Sr5Ru2O9 [No. 139] / r2SCAN / density ρ 5.70 g/cm^3 / energy relative to competing phases 13 meV/atom / E_coh 5.37 eV atom⁻¹ / DOS at the Fermi level 0.17 per eV per atom